Q: What does SevenNet-0 (machine-learned potential) give for barium-site lanthanum (LaBa) (5-fold site) in Ba5Al5Si (No. 187) (1/15 substitution)?
A: The substitution energy is -0.19 eV.

Q: What does vdW-DF give for palladium-site manganese (MnPd) in pyrite-type PdSe2 (1/8 substitution) (remark: doubtful: it includes the strain energy of another functional's geometry)?
A: The substitution energy is 0.16 eV.

Q: What does r2SCAN+rVV10 give for Sb substituting for C in C (Fd-3m) (1 in 32) (remark: doubtful: it includes the strain energy of another functional's geometry)?
A: The substitution energy is 14.86 eV.

Task: estimate the HSE06 result for ruthenium-site cobalt (CoRu) in RuIr2Cu2Al4 (No. 5) (1/4 substitution) (remark: doubtful: the cell isn't fully relaxed).
Answer: substitution energy -0.47 eV

Task: estimate the optB86b-vdW result for sulfur-site arsenic (AsS) in SbSI (No. 12) (1/12 substitution) (remark: doubtful: it includes the strain energy of another functional's geometry).
Answer: substitution energy 1.64 eV

Q: What does r²SCAN give for In substituting for Zn (site 2 of 2) in CdHgZnTe3 (P3m1) (1 in 8) (remark: doubtful)?
A: The substitution energy is 0.70 eV.

Task: estimate the LDA result for silicon-site zinc (ZnSi) (site 1 of 2) in coesite (SiO2) (1/8 substitution) (remark: doubtful: it includes the strain energy of another functional's geometry).
Answer: substitution energy 9.25 eV

Task: estimate the SevenNet-0+D3(BJ) (machine-learned potential) result for nitrogen-site phosphorus (PN) (5-fold site) in Li4Sr3Ge2N6 (No. 12) (1/18 substitution).
Answer: substitution energy 0.71 eV

Q: What does PET-MAD-S 1.6 (machine-learned potential) give for Al substituting for Ge in TiCoGe (Pnma) (1 in 8)?
A: The substitution energy is 0.71 eV.

Task: estimate the mBEEF result for nitrogen-site arsenic (AsN) in Zr6NO (No. 148) (1/4 substitution) (remark: doubtful: it includes the strain energy of another functional's geometry).
Answer: substitution energy 2.86 eV

Q: What does LDA give for sulfur-site bromine (BrS) (site 6 of 7) in Ag4CdGe2S7 (No. 9) (1/14 substitution) (remark: doubtful: it includes the strain energy of another functional's geometry)?
A: The substitution energy is 0.39 eV.

Q: What does r²SCAN give for ruthenium-site manganese (Mn_Ru) in half-Heusler VRuSb (1/8 substitution) (remark: doubtful)?
A: The substitution energy is 0.86 eV.

Task: estimate the BEEF-vdW result for lanthanum-site yttrium (YLa) in LaTa2N4 (No. 63) (1/6 substitution) (remark: doubtful: it includes the strain energy of another functional's geometry).
Answer: substitution energy -0.36 eV

Q: What does r2SCAN+rVV10 give for tellurium-site antimony (SbTe) in a sheet of WSTe (1/12 substitution)?
A: The substitution energy is 1.41 eV.

Q: What does HSE06+D3(BJ) give for tellurium-site bismuth (BiTe) in ordered GaTe0.25S0.75 (No. 156) (1/4 substitution) (remark: doubtful: it includes the strain energy of another functional's geometry)?
A: The substitution energy is 1.13 eV.

Task: estimate the r²SCAN result for Pb substituting for Cu in stannite Cu2HgGeS4 (I-42m) (1 in 8).
Answer: substitution energy 1.67 eV

Q: What does HSE06 give for calcium-site scandium (ScCa) (4-fold site) in Ca4PdN2 (No. 63) (1/16 substitution) (remark: doubtful: it includes the strain energy of another functional's geometry)?
A: The substitution energy is -0.84 eV.

Q: What does PET-MAD-S 1.6 (machine-learned potential) give for W substituting for V in Sc3VRu4 (R-3m) (1 in 4)?
A: The substitution energy is -0.01 eV.

Q: What does PET-OMat-S (machine-learned potential) give for indium-site calcium (CaIn) in NaCl-type InTe (1/16 substitution)?
A: The substitution energy is -2.19 eV.

Task: estimate the r2SCAN+rVV10+SOC result for platinum-site cadmium (CdPt) in PtN2 (No. 205) (1/16 substitution).
Answer: substitution energy 2.64 eV

Task: estimate the TPSS result for ruthenium-site arsenic (AsRu) in RuAl2 (No. 139) (1/9 substitution) (remark: doubtful: it includes the strain energy of another functional's geometry).
Answer: substitution energy 3.82 eV

Task: estimate the PET-OMat-S (machine-learned potential) result for Al substituting for Ta in TaTe4 (C2/c) (1 in 6).
Answer: substitution energy 1.41 eV

Q: What does PBEsol+D3 give for boron-site germanium (GeB) in chalcopyrite CuBSe2 (1/8 substitution) (remark: doubtful: it includes the strain energy of another functional's geometry)?
A: The substitution energy is 1.10 eV.

Task: estimate the HSE06 result for Sc substituting for Y in Mg2YAu (F-43m) (1 in 8) (remark: doubtful: it includes the strain energy of another functional's geometry).
Answer: substitution energy 0.19 eV